Calculated properties

Within BEEF-vdW, Au3Si (Cmmm) (remark: doubtful: it relaxed to a cell whose proportions differ from the given one's by over 8%) is found to have a density of states within about 0.2 eV of the Fermi level of 0.429 states/eV per atom and a mean Fermi velocity of 7.734 10⁵ m/s. ordered Sr1.5Ca0.5Ag3In (Pm) was studied in DFT-LDA, where its density of states within about 0.4 eV of the Fermi level equals 0.552 states/eV per atom.